DFT results

BaZnTiSe4, (100) film, about 12 Å thick (on the ordered crystal's own axes), with Te for the outermost Se
functional: HISS
calculated min. direct gap: 2.653 eV

CFSr [C2/m], (010) slab, d$_{slab}$ = 4.1 Å
functional: LDA
surface energy per unit area: 0.81 J/m2

Cu$_2$SSeTeZr [C2/m]
functional: HSE06
length of lattice vector a: 19.43 Å
lattice parameter b: 3.965 Å
unit-cell parameter c: 7.294 Å
calculated density: 5.464 g/cm³
mean nearest-neighbor separation: 2.454 Å
β angle of the conventional unit cell: 98.71 degrees

TiNb2Ga2 [P4/mbm], (100) surface, 13.6 Å film
functional: HSE06
mean density of states in a window of roughly ±0.2 eV centred on E$_F$: 0.632 states/eV per atom

ZrSi2C3 [Pmm2], neutral C vacancy (site 3 of 4), 48-atom cell
functional: rMS-RPBEl
calculated HOMO-LUMO energy gap ΔE$_{HL}$: 0.193 eV

MgSSe$_2$Zn$_2$ [Imm2], (010) slab, d$_{slab}$ = 10.0 Å
functional: HSE06
E$_{vac}$ − E$_{VBM}$: 6.48 eV

Cu$_2$HfSc$_3$ [P4mm]
functional: SevenNet-l3i5 (machine-learned potential)
Hill-averaged shear modulus G$_H$: 26.76 GPa
polycrystalline Young's modulus (Hill): 71.13 GPa
elastic tensor component C$_{11}$: 114.9 GPa
elastic tensor component C$_{12}$: 40.02 GPa
elastic tensor component C$_{13}$: 56.89 GPa
elastic tensor component C$_{33}$: 87.69 GPa

NSc$_2$Sn, (11-20)-oriented slab, film thickness ~10 Å, plane indexed on the ordered lattice, Lu replacing the outermost Sc atoms
functional: HSE06
calculated band gap E$_g$: 0.00 eV

Cu$_3$Pd$_2$Y$_2$ [C2/m], (001) slab, d$_{slab}$ = 11.8 Å
functional: LDA
work function: 4.00 eV

Hf2PdNiSi4 [Pm], Ge substituting for Si (site 4 of 4), 1 in 16
functional: HSE06
substitution energy: 0.07 eV

CoCuNi$_2$ [R-3m], (11-20) slab, d$_{slab}$ = 6.2 Å
functional: BEEF-vdW
mean density of states in a window of roughly ±0.2 eV centred on E$_F$: 1.081 states/eV per atom
electron spin polarization in an energy window around E$_F$: -68.35 %
largest atomic spin magnetic moment: 1.907 μ_B

HfN$_3$Y$_2$ [P-3m1], (11-20) slab, d$_{slab}$ = 10.0 Å
functional: HSE06
work function: 2.88 eV